DFT-PBEsol predicts that GaO2SY (No. 99) has a lowest ω_opt(Γ) (< 0 if imaginary) of 157.5 cm⁻¹, a mean electronic dielectric constant ε_∞ of 5.106 and a direction-averaged n(0) of 2.260.
PET-OMat-S+D3(BJ) (machine-learned potential) gives MoSiGe (P3212) (at 9 GPa) a lowest ω_opt(Γ) (< 0 if imaginary) of 153.3 cm⁻¹.
DFT-PBEsol gives C4MoTi2Zr (No. 47) a lowest ω_opt(Γ) (< 0 if imaginary) of 159.9 cm⁻¹.
DFT-PBEsol predicts that Cd3Mg2Te5 (No. 119) (+0.8% [100] uniaxial strain) has a lowest ω_opt(Γ) (< 0 if imaginary) of 28.29 cm⁻¹.
DFT-PBEsol predicts that CsK2Bi (Fm-3m) has a lowest ω_opt(Γ) (< 0 if imaginary) of 41.16 cm⁻¹.
DFT (LDA) gives hcp Al (P63/mmc) (+3.6% shear strain between [1-100] and [0001]) a lowest ω_opt(Γ) (< 0 if imaginary) of 139.4 cm⁻¹.
PET-OMAD-S (machine-learned potential) predicts that AuLaPd2 (No. 166) has a lowest ω_opt(Γ) (< 0 if imaginary) of 33.66 cm⁻¹.
DFT-r2SCAN gives Fe5Ga (No. 65) a lowest ω_opt(Γ) (< 0 if imaginary) of 106.9 cm⁻¹.
PET-MAD-S 1.6 (machine-learned potential) gives AgAuHf8Rh2 (No. 139) (biaxially strained by -3% in the (110) plane) a lowest ω_opt(Γ) (< 0 if imaginary) of 45.80 cm⁻¹.
r²SCAN+D3(BJ) predicts that Pd3Se5Te (No. 156) has a lowest ω_opt(Γ) (< 0 if imaginary) of 33.28 cm⁻¹.
PET-OMAD-S (machine-learned potential) predicts that Ti2GaN (R-3m) (at 10 GPa) has a lowest ω_opt(Γ) (< 0 if imaginary) of 150.6 cm⁻¹.
DFT-PBEsol predicts that YScCSe (P63mc) has a lowest ω_opt(Γ) (< 0 if imaginary) of 83.42 cm⁻¹.